First-principles data

With DFT-r2SCAN, we obtain for tetragonal YAu2Al2 (P4/nmm, No. 129) a heat of formation of -0.79 eV/atom.

Calculations on Hg4Sn3 (R-3m) with DFT-r2SCAN yield a density ρ of 10.49 g/cm3, a formation energy ΔEcp relative to the most competing phases of 125 meV/atom, an E_coh of 1.51 eV/atom and an electronic density of states at the Fermi level N(EF) of 0.42 per eV per atom.

Calculations on a triclinic Ba8Fe7GaSi4O28(-111) slab (P1, No. 1) with r2SCAN+U yield a γ_surf of 0.83 J/m2.

With DFT-r2SCAN, we obtain for tetragonal Ti2MoZn (P4/mmm, No. 123) (spin-orbit: if heavy) an Allen-Dynes logarithmic average frequency ωln (r2SCAN, any SOC correction included) of 17.8 meV, a r2SCAN London penetration depth λL in the clean limit, including any SOC correction of 55 nm, a r2SCAN superconducting coherence length in the clean limit, including any spin-orbit correction of 98 nm, a r2SCAN Fermi-surface spread of the superconducting gap Δk, including any spin-orbit correction of 75 %, a product λ⟨ω²⟩ of EPC constant and mean square phonon frequency in r2SCAN, with any SOC correction of 285 meV² and a depairing critical current density in the clean limit of 34 MA/cm².

Calculations on tetragonal MgSnP2 (P-4m2, No. 115) with DFT-r2SCAN yield a cell volume per atom of 24.9 Å^3/atom.

Calculations on orthorhombic Pb4Sn2Ta2O13 (C2221, No. 20) with DFT-r2SCAN yield an incompressibility of 127 GPa.

With r2SCAN+rVV10, we obtain for rhombohedral Hg2ZrTe2 (R3m, No. 160) a middle principal plasma frequency normalised by the highest of 1, a flat-surface solar absorptance of 54 %, a luminous transmittance in daylight (10 nm film) of 35 %, a plasmonic figure of merit −ε′/ε″ at 633 nm of 0.00, a R at 633 nm of 44 % and a reflectance difference between polarizations at 633 nm of 9 points.

With r2SCAN+rVV10, we obtain for orthorhombic SiPF7 (Pmn21, No. 31) a magnetic moment of 0.00 μ_B/atom.

Calculations on monoclinic CdZn3BiSb7 (P21, No. 4) (temperature: 600, bands: hse06, carriers: electrons, doping: 19) with AMSET without the carriers' screening of phonons (r2SCAN's bands fitted to HSE06's, with spin-orbit coupling) yield a polar optical phonon scattering rate of electrons in the pure crystal at 600 K of 15.1 per ps and an AMSET thermopower at n = 10¹⁹ cm⁻³ and T = 600 K of -378 uV/K.

With DFT-r2SCAN, we obtain for monoclinic Cs2NaAs3O9 (P21/c, No. 14) a cell volume per atom of 18.1 Å^3/atom.

Calculations on tetragonal Be3SiAs2Te2 (P-4m2, No. 115) with r2SCAN+rVV10 yield a calculated energy band gap of 1.03 eV.

With DFT-r2SCAN, we obtain for monoclinic Sc3MoN4 (P2/c, No. 13) a cell volume per atom of 10.9 Å^3/atom.

With DFT-PBEsol, we obtain for cubic SrCaNi2H6 (Fm-3m, No. 225) an incompressibility of 97 GPa.

Calculations on trigonal Si4B12O13 (P-3m1, No. 164) with harmonic phonons in HSE06 (as a correction to r2SCAN's) yield a wavenumber of the lowest-lying q = 0 optical phonon at the HSE06 level (negative for an unstable mode) of 51 1/cm, an ω_max(Γ) (HSE06, no LO-TO splitting) of 1485 1/cm, a wavenumber of the softest cell-doubling phonon with the HSE06 hybrid functional (negative when imaginary) of 45 1/cm, a HSE06 imaginary soft-mode frequency (most negative value, 0 if none) of 0 1/cm, a highest phonon wavenumber from the HSE06 hybrid functional of 1485 1/cm and a first moment of the normalized HSE06 phonon DOS of 663 1/cm.

With phonons alone in r2SCAN, at 300 K, we obtain for Y2ZrN3 (P-3m1) (spin-orbit: if heavy) a phonon contribution to the electrical resistivity at 300 K at the r2SCAN level, with any spin-orbit coupling (SOC) correction included of 21.12 μΩ cm and a r2SCAN electron mean free path at 300 K, including any spin-orbit correction of 9.0 nm.

With ensemble Monte Carlo (on r2SCAN's valleys corrected by HSE06, with an input set by hand), we obtain for monoclinic PbSn3O8 (P2/m, No. 10) (bands: hse06, direction: fastest, kelvin: 300, field: 300, length: 50, deformation: 0.9) (remark: with an input chosen by hand) a peak drift velocity vp of electrons of 2.86 10⁷ cm/s, a field E at which electron vd reaches 90% of v_max of 180 kV/cm, a v_drift (electrons, F = 300 kV/cm) of 2.79 10⁷ cm/s, an average energy per electron in an electric field of 300 kV/cm of 0.843 eV, an electron ⟨v⟩ over the first 50 nm travelled at F = 300 kV/cm of 3.18 10⁷ cm/s and a MC-simulated electron mobility μn along the applied field of 440 cm²/Vs.

With DFT-r2SCAN, we obtain for an orthorhombic OsS2(110) slab (Pnnm, No. 58) a γ_surf of 1.49 J/m2.

Calculations on rhombohedral Sm6BeI12 (R-3, No. 148) with DFT-r2SCAN yield a density ρ of 5.17 g/cm3 and a formation energy ΔEcp relative to the most competing phases of 53 meV/atom.

Calculations on a tetragonal YBiTe(110) slab (P4/nmm, No. 129) with r2SCAN+rVV10 yield an electron work function of 4.04 eV.

Calculations on triclinic Ti5WO13 (P-1, No. 2) with DFT-HSE06 yield a heat of formation of -2.94 eV/atom.

With r2SCAN+U, we obtain for Fe3O5 (C2/c) a highest magnetic moment on any atom of 3.88 μ_B, a magnetization of 0.57 T, a magnitude of the spin polarisation P at the Fermi energy of 100 % and a lowest energy among non-FM spin configurations, referenced to FM of -143 meV per magnetic atom.

With Boltzmann equation in r2SCAN+U, we obtain for Ni-diopside (CaNiSi2O6) (remark: without scattering by spins) a lattice thermal conductivity anisotropy κ_max/κ_min at 300 K (r2SCAN+U, BTE) of 1.76, a lowest directional κL at 300 K (r2SCAN+U, phonon BTE) of 5.97 W/m-K and an orientation-averaged phonon thermal conductivity at T = 300 K from r²SCAN+U Boltzmann transport calculations of 7.77 W/m-K.

Calculations on a monoclinic Sc2W4Si3C3(13-1) slab (C2/m, No. 12) with DFT-r2SCAN yield a γ_surf of 1.71 J/m2.

With DFT-r2SCAN, we obtain for tetragonal MnRuAl3 (P4mm, No. 99) a density ρ of 5.71 g/cm3, a formation energy ΔEcp relative to the most competing phases of 59 meV/atom, an E_coh of 4.59 eV/atom and an electronic density of states at the Fermi level N(EF) of 0.19 per eV per atom.